Crystal & Space group & Functional & Remark & Energy of mixing ΔE_mix (reference states: GaBiV2O8 and AlBiV2O8, both in space group P-1) [meV atom⁻¹] \\
\hline
AlGaBi2V4O16 & P1, No. 1 & HSE06 & doubtful: it includes the strain energy of another functional's geometry & 0.649 \\